| crystal | symmetry | system | method | remark | result |
|---|---|---|---|---|---|
| N4TiV2Zr | #10 | -1.2% biaxial strain in the (001) plane | r2SCAN meta-GGA | doubtful | cell length a 5.117 Å; b-axis length 3.003 Å; lattice parameter c 5.302 Å; density ρ 6.418 g cm⁻³; mean nearest-neighbour (NN) spacing 2.094 Å; smallest first-neighbour distance of zirconium 2.190 Å |
| ZrW3O8 | P-4m2 | - | PET-OMat-S (machine-learned potential) | doubtful: it relaxed to a cell whose proportions differ from the given one's by over 8% | incompressibility 169 GPa |